Simulation summary

compound & space group & system & theory & remark & result \\
\hline
cubic CsSnBr3 & Pm-3m & +2% uniaxial strain along [110], other dimensions held & WC & - & hole effective mass m$_{h}$* harmonically averaged over directions 0.071 m_0 \\
Si$_{2}$Sn & Imm2 & [010]–[001] shear strain: +2.25% & rev-vdW-DF2 & doubtful: the k-points may have missed a band edge, or a crossing of bands & average electron effective mass 0.20 m_0 \\
Ag$_{3}$Bi & Pm$\bar{3}$m & - & GGA-PBEsol & - & volume per atom 20.1 Å3/atom \\
C$_{2}$Ge$_{2}$PbSi$_{3}$ & P3m1 & at p = 15 GPa & GGA-PBEsol & - & volume per atom 14.3 Å3/atom \\